Task: estimate the rev-vdW-DF2 result for IrCl3 adsorbed on Ir(111) precovered with 7.8 Si per nm² (1.03 nm² cell) (remark: this method missed its lab check on clean surfaces; the surface itself rearranges; a pose with a barely broken bond is lower; an adsorbed state may be short-lived; it may split as it lands).
Answer: adsorption energy E_ads (negative = bound) -5.00 eV

Q: What does r2SCAN+rVV10//rev-vdW-DF2 give for Mo(CH2CHCH2)4 adsorbed on Mo(110) precovered with 9.1 NH per nm² (1.75 nm² cell) (remark: the same calculation in rev-vdW-DF2 missed its lab check on clean surfaces; the layer rearranges into a higher form than its reference, and a lower one may exist; the layer has a lower arrangement that the search missed)?
A: The adsorption energy E_ads (negative = bound) is -1.96 eV and the change in adsorbate binding energy from the clean surface (positive = weakened, negative = strengthened) is 0.99 eV.

Q: What does optB88-vdW//rev-vdW-DF2 give for HI adsorbed on Rh(111) with a precoverage of 3.0 CH2CHCH2 nm⁻² (surface cell area 1.01 nm²) (remark: the same calculation in rev-vdW-DF2 missed its lab check on clean surfaces; an adsorbed state may be short-lived)?
A: The adsorption energy E_ads (negative = bound) is -0.63 eV and the change in adsorbate binding energy from the clean surface (positive = weakened, negative = strengthened) is 0.13 eV.

Q: What does RPBE//rev-vdW-DF2 give for O3 adsorbed on Ru(0001) precovered with 2.9 tmm per nm² (1.02 nm² cell, tmm: trimethylenemethane) (remark: the same calculation in rev-vdW-DF2 missed its lab check on clean surfaces; the program warned about an electronic state; includes a transfer of charge that depends on the cell, and is probably overstated; an adsorbed state may be short-lived; only a state on top of the layer, and a chemisorbed one may have been missed; it may split as it lands)?
A: The adsorption energy E_ads (negative = bound) is -0.36 eV.

Task: estimate the optB88-vdW//rev-vdW-DF2 result for Al(Me-amd)I2 adsorbed on Al/Cu-terminated θ-CuAl2(101) (Me-amd: N,N'-dimethylacetamidinate) (remark: the same calculation in rev-vdW-DF2 missed its lab check).
Answer: adsorption energy E_ads (negative = bound) -1.82 eV and formation energy w.r.t. Al(s) + CH4(g) + NH3(g) + HI(g) + H2(g) -0.96 eV

Task: estimate the HSE06-D3//r2SCAN+rVV10 result for SiMe3(NHSiMe3) adsorbed on chlorinated rutile TiO2(110), with 2.6 terminal Cl and 2.6 bridging Cl per nm² (associative (non-dissociative) adsorption at 0.87 nm⁻²) (remark: not checked against measurements; depends on the slab's thickness).
Answer: adsorption energy (negative if bound) -1.12 eV